Calculated properties

Within PET-MAD-S 1.6+D3(BJ) (machine-learned potential), Be replacing Ga (Be(Ga)) in ordered Al0.75Ga0.25As (P-43m, #215) (substituted fraction x = 1/4) is found to have a substitution energy of 0.62 eV.
Within AM05, Li replacing Na (Li(Na)) (site 2 of 2) in ordered NaAl0.5In0.5Si2O6 (C2, #5) (substituted fraction x = 1/4) (remark: doubtful: it includes the strain energy of another functional's geometry) is found to have a substitution energy of -0.02 eV.
As replacing Te (As(Te)) (next to 3 W) in NbWTe4 (niobium tungsten telluride) (P-6m2, #187) (substituted fraction x = 1/16) was studied in r2SCAN (remark: doubtful: it includes the strain energy of another functional's geometry), where its substitution energy equals 0.68 eV.
Within SevenNet-l3i5 (machine-learned potential), Sn substituting for Sb in AgSbO3 (Fd-3m) (1 in 8) is found to have a substitution energy of 0.36 eV.
C replacing Ge (C(Ge)) (site 3 of 6) in ordered Si0.5Ge0.5 (P3m1, #156) (substituted fraction x = 1/18) was studied in PET-OMat-S (machine-learned potential), where its substitution energy equals 1.29 eV.
Within vdW-DF-cx, In substituting for Ti (site 1 of 2) in HfZrTi2Se8 (Pmm2) (1 in 4) (remark: doubtful: it includes the strain energy of another functional's geometry) is found to have a substitution energy of 2.53 eV.
N substituting for Se in ZrSnS3Se (P3m1) (1 in 4) was studied in PBE+D3(BJ), where its substitution energy equals 2.58 eV.
P replacing Ge (P(Ge)) (next to 4 Ge) in ordered Ge0.4Si0.6 (C2/m, #12) (substituted fraction x = 1/12) was studied in PBE, where its substitution energy equals 0.39 eV.
S replacing N (S(N)) (site 2 of 2) in YSc2N3 (yttrium scandium nitride) (C2/m, #12) (substituted fraction x = 1/15) was studied in PBEsol (remark: doubtful), where its substitution energy equals 0.38 eV.
Within MACE-MPA-0+D3(BJ) (machine-learned potential), Cu replacing Zn (Cu(Zn)) in zinc-blende ZnS (substituted fraction x = 1/16) is found to have a substitution energy of 1.55 eV.
Within PET-OMAD-S (machine-learned potential), P substituting for Ge in B20 RuGe (P213) (1 in 16) is found to have a substitution energy of -0.58 eV.
Si replacing Al (Si(Al)) in ordered Sc0.5In0.125Al0.25Ga0.125N (P2/m, #10) (substituted fraction x = 1/4) was studied in PW91 (remark: doubtful: it includes the strain energy of another functional's geometry), where its substitution energy equals 1.86 eV.
N replacing O (N(O)) (6-fold site) in ordered Rb0.5Na0.5HO (Pm, #6) (substituted fraction x = 1/12) was studied in PBE+D3(BJ) (remark: doubtful: it includes the strain energy of another functional's geometry), where its substitution energy equals 4.82 eV.
P replacing Te (P(Te)) in ordered W0.5Mo0.5STe (P-6m2, #187) (substituted fraction x = 1/8) was studied in r²SCAN+rVV10 (remark: doubtful: it includes the strain energy of another functional's geometry), where its substitution energy equals 0.17 eV.
C replacing N (C(N)) (site 3 of 4) in alpha-Si3N4 (substituted fraction x = 1/16) was studied in PBE+D3(BJ) (remark: doubtful: it includes the strain energy of another functional's geometry), where its substitution energy equals 3.76 eV.
Pb substituting for In in InF3 (R-3c) (1 in 8) was studied in r2SCAN, where its substitution energy equals 2.90 eV.
P replacing S (P(S)) (next to 5 La) in α-LaS2 (P21/c, #14) (substituted fraction x = 1/16) was studied in WC (remark: doubtful: it includes the strain energy of another functional's geometry), where its substitution energy equals 2.99 eV.
Ba substituting for Sr in cubic SrTiO3 (Pm-3m) (1 in 8) was studied in RPBE (remark: doubtful: it includes the strain energy of another functional's geometry), where its substitution energy equals 0.46 eV.
La replacing Sr (La(Sr)) in Sr2HfRuO6 (strontium hafnium ruthenium oxide) (C2/m, #12) (substituted fraction x = 1/8) was studied in r2SCAN (remark: doubtful: it includes the strain energy of another functional's geometry), where its substitution energy equals -1.49 eV.
Within r2SCAN, S substituting for As (site 1 of 5) in In6As5Sb (P3m1) (1 in 15) is found to have a substitution energy of -0.05 eV.
Within PBE, Mg substituting for Al in delafossite AgAlO2 (R-3m) (1 in 7) is found to have a substitution energy of 2.32 eV.
Zn replacing Pt (Zn(Pt)) (next to 5 Ge, 4 Ni and 1 Si) in ordered PtNiSi0.5Ge1.5 (Pm, #6) (substituted fraction x = 1/8) was studied in r2SCAN, where its substitution energy equals 1.98 eV.
Br replacing Se (Br(Se)) (site 1 of 2) in ordered MoS0.5SeTe0.5 (P3m1, #156) (substituted fraction x = 1/8) was studied in MACE-MPA-0 (machine-learned potential) (remark: doubtful: it includes the strain energy of another functional's geometry), where its substitution energy equals 0.67 eV.
Within PBE, I replacing Se (I(Se)) in zinc-blende CdSe (substituted fraction x = 1/16) (remark: doubtful: it includes the strain energy of another functional's geometry) is found to have a substitution energy of 0.66 eV.
Within r2SCAN, Si replacing Al (Si(Al)) (site 1 of 2) in C14 ZrAl2 (P63/mmc, #194) (substituted fraction x = 1/24) is found to have a substitution energy of 0.28 eV.
Ge substituting for As in Al2PAs (R3m) (1 in 7) was studied in PBEsol, where its substitution energy equals 1.94 eV.
Within LDA, F replacing O (F(O)) (5-fold site) in Ti4O5 (titanium oxide) (I4/m, #87) (substituted fraction x = 1/20) (remark: doubtful: it includes the strain energy of another functional's geometry) is found to have a substitution energy of 1.87 eV.
Within PBEsol, Ta replacing Mo (Ta(Mo)) in MnB2MoO6 (R-3, #148) (substituted fraction x = 1/4) is found to have a substitution energy of -3.13 eV.
Within PET-OMat-S+D3(BJ) (machine-learned potential), Sb replacing Te (Sb(Te)) in ordered W0.5Mo0.5S1.5Te0.5 (P3m1, #156) (substituted fraction x = 1/4) is found to have a substitution energy of 0.50 eV.
Zn substituting for Ga in Ga2S2Te (I41md) (1 in 12) was studied in SevenNet-l3i5+D3(BJ) (machine-learned potential), where its substitution energy equals 0.44 eV.
Within PBE, Y replacing Zr (Y(Zr)) in ordered Zr0.5Ti0.5O2 (I-4m2, #119) (substituted fraction x = 1/5) is found to have a substitution energy of 2.28 eV.
C substituting for N in wurtzite GaN (P63mc) (1 in 18) was studied in SevenNet-l3i5 (machine-learned potential), where its substitution energy equals 2.56 eV.